{"compound": "CoZn5", "space_group": "Cmmm", "method": "r²SCAN", "plasma energy [eV]": 5.04, "√⟨v_F²⟩ [×10⁵ m/s]": 6.91, "product of electrical resistivity ρ and carrier mean free path λ [×10⁻¹⁶ Ω m²]": 14.3, "plasma frequency along the direction where it is lowest [eV]": 3.50, "plasma frequency along the direction where it is highest [eV]": 6.20, "ρ × λ (best axis) [×10⁻¹⁶ Ω m²]": 9.90}
{"compound": "Zn₃Y₅", "space_group": "No. 123", "method": "r²SCAN", "plasma energy [eV]": 2.10, "√⟨v_F²⟩ [×10⁵ m/s]": 2.37, "product of electrical resistivity ρ and carrier mean free path λ [×10⁻¹⁶ Ω m²]": 28.5, "plasma frequency along the direction where it is lowest [eV]": 1.38, "plasma frequency along the direction where it is highest [eV]": 2.38, "ρ × λ (best axis) [×10⁻¹⁶ Ω m²]": 22.9}
{"compound": "rutile NbO2", "space_group": "P42/mnm", "method": "r²SCAN", "plasma energy [eV]": 4.60, "√⟨v_F²⟩ [×10⁵ m/s]": 4.43, "product of electrical resistivity ρ and carrier mean free path λ [×10⁻¹⁶ Ω m²]": 11.5, "plasma frequency along the direction where it is lowest [eV]": 3.05, "plasma frequency along the direction where it is highest [eV]": 6.69, "ρ × λ (best axis) [×10⁻¹⁶ Ω m²]": 6.23}
{"compound": "GaCoNb", "space_group": "No. 189", "method": "r²SCAN", "plasma energy [eV]": 0.62, "√⟨v_F²⟩ [×10⁵ m/s]": 2.16, "product of electrical resistivity ρ and carrier mean free path λ [×10⁻¹⁶ Ω m²]": 298, "plasma frequency along the direction where it is lowest [eV]": 0.57, "plasma frequency along the direction where it is highest [eV]": 0.64, "ρ × λ (best axis) [×10⁻¹⁶ Ω m²]": 278}
{"compound": "Ga₂Ni₃Mn", "space_group": "No. 123", "method": "r²SCAN", "plasma energy [eV]": 4.93, "√⟨v_F²⟩ [×10⁵ m/s]": 4.90, "product of electrical resistivity ρ and carrier mean free path λ [×10⁻¹⁶ Ω m²]": 10.5, "plasma frequency along the direction where it is lowest [eV]": 2.66, "plasma frequency along the direction where it is highest [eV]": 5.74, "ρ × λ (best axis) [×10⁻¹⁶ Ω m²]": 7.84}
{"compound": "RhNi₂", "space_group": "No. 15", "method": "r²SCAN", "plasma energy [eV]": 5.31, "√⟨v_F²⟩ [×10⁵ m/s]": 3.89, "product of electrical resistivity ρ and carrier mean free path λ [×10⁻¹⁶ Ω m²]": 8.09, "plasma frequency along the direction where it is lowest [eV]": 5.04, "plasma frequency along the direction where it is highest [eV]": 5.58, "ρ × λ (best axis) [×10⁻¹⁶ Ω m²]": 6.72}
{"compound": "Be₂Cu", "space_group": "No. 227", "method": "r²SCAN", "plasma energy [eV]": 5.96, "√⟨v_F²⟩ [×10⁵ m/s]": 9.26, "product of electrical resistivity ρ and carrier mean free path λ [×10⁻¹⁶ Ω m²]": 13.1}
{"compound": "SnV₆As", "space_group": "No. 200", "method": "r²SCAN", "plasma energy [eV]": 3.07, "√⟨v_F²⟩ [×10⁵ m/s]": 2.64, "product of electrical resistivity ρ and carrier mean free path λ [×10⁻¹⁶ Ω m²]": 15.3}
{"compound": "V4Ru5Ga", "space_group": "P4/mmm", "method": "r²SCAN", "plasma energy [eV]": 3.71, "√⟨v_F²⟩ [×10⁵ m/s]": 2.98, "product of electrical resistivity ρ and carrier mean free path λ [×10⁻¹⁶ Ω m²]": 12.4, "plasma frequency along the direction where it is lowest [eV]": 1.58, "plasma frequency along the direction where it is highest [eV]": 4.41, "ρ × λ (best axis) [×10⁻¹⁶ Ω m²]": 9.05}
{"compound": "PtSbS", "space_group": "P213", "method": "r²SCAN", "plasma energy [eV]": 2.69, "√⟨v_F²⟩ [×10⁵ m/s]": 3.44, "product of electrical resistivity ρ and carrier mean free path λ [×10⁻¹⁶ Ω m²]": 27.4}
{"compound": "PtPd₅Y₂", "space_group": "No. 55", "method": "r²SCAN", "plasma energy [eV]": 4.41, "√⟨v_F²⟩ [×10⁵ m/s]": 4.99, "product of electrical resistivity ρ and carrier mean free path λ [×10⁻¹⁶ Ω m²]": 15.2, "plasma frequency along the direction where it is lowest [eV]": 4.17, "plasma frequency along the direction where it is highest [eV]": 4.57, "ρ × λ (best axis) [×10⁻¹⁶ Ω m²]": 14.0}
{"compound": "Cu3SnS4", "space_group": "I-42m", "method": "r²SCAN", "plasma energy [eV]": 2.93, "√⟨v_F²⟩ [×10⁵ m/s]": 3.61, "product of electrical resistivity ρ and carrier mean free path λ [×10⁻¹⁶ Ω m²]": 21.8, "plasma frequency along the direction where it is lowest [eV]": 2.90, "plasma frequency along the direction where it is highest [eV]": 2.94, "ρ × λ (best axis) [×10⁻¹⁶ Ω m²]": 21.5}